PbSnAs2 in R3m, -0.8% biaxial strain in the (0001) plane
functional: r²SCAN
theoretical lowest direct bandgap: 0.679 eV